DFT results

We ran DFT-r2SCAN on Ba12HfO8(O2)6 (I4/mmm) and found that its shear modulus is 40 GPa and its Young's modulus is 102 GPa.